When Sc2Au2SnGe (P-4m2, No. 115) is calculated with AM05 (remark: doubtful: it includes the strain energy of another functional's geometry), the energy of mixing ΔE_mix (reference states: ScAuSn and ScAuGe, both in space group F-43m) is 13.35 meV per atom.